Formula	Symmetry	Case	Method	Remark	Surface energy [J/m²]
Sr2(CN2)F2(310) slab	#64	-	r2SCAN+rVV10	-	0.78
VCuAl2(101) slab	#123	-	r2SCAN+rVV10	-	1.78
Ba3CdO	I4/mcm	(310) surface	r2SCAN+rVV10	-	0.55
TiTaRe2(111) slab	#225	-	r2SCAN	-	3.59
ScAuGe	P63mc	(11-23) surface	PBEsol	-	1.44
KCu4Se3	P4/mmm	(102) surface	r2SCAN	-	0.25
V20BeSi4C7(111) slab	#35	-	r2SCAN	-	3.26
Mg16OTe8S7(100) slab	#82	-	r2SCAN	-	0.62
V6O11(011) slab	#2	-	r2SCAN	-	1.17
Ca3Ni2Al9	Immm	(123) surface, no spin	r2SCAN+rVV10	perhaps lowered by a distortion	1.18
Fe3CoGa(01-18) slab	#166	-	r2SCAN	-	2.36
Ca2Mg12Pt7(41-50) slab	#174	-	r2SCAN	-	1.05
Sr3Si4(112) slab	#71	-	r2SCAN	-	0.52
Sc6ZnTe2(001) slab	#62	-	r2SCAN+rVV10	-	1.15
spinel titanium(IV) sulfide(311) slab	-	-	r2SCAN	-	0.59
Zr3Si(130) slab	#86	-	r2SCAN	-	1.99
Ca2La3Ge3(10-10) slab	#193	-	r2SCAN	-	0.90
Al3BC3(11-20) slab	#185	-	r2SCAN	-	1.64
Fe8PdGa7Te8O48	C2	(001) surface	r2SCAN	may be polar	1.72
potassium wolframate(111) slab	#62	-	r2SCAN+rVV10	-	0.37
HoRh2	Fd-3m	(110) surface	r2SCAN	-	1.98
TiSi2O6(31-1) slab	#15	-	r2SCAN+rVV10	-	1.54
CaAgP(11-23) slab	#194	-	r2SCAN	-	0.91
BiCuTe2(001) slab	#62	-	r2SCAN+rVV10	-	0.28